Ag1 As1 Na2 S4 (I-4) was studied in DFT (PBEsol), where its formation energy equals -0.5 eV atom⁻¹. Within r2SCAN+rVV10, Y3NiIn2Ga3 (P-62m) is found to have a formation energy of -0.6 eV atom⁻¹. Ca1 Co1 F4 (I41/a) was studied in DFT-LDA (remark: doubtful: it includes the strain energy of another functional's geometry), where its formation energy equals -2.9 eV atom⁻¹. Within r2SCAN+rVV10, a two-dimensional crystal of In1 S3 Sc1 (P21/m) (1 layer) is found to have a formation energy of -1.5 eV atom⁻¹.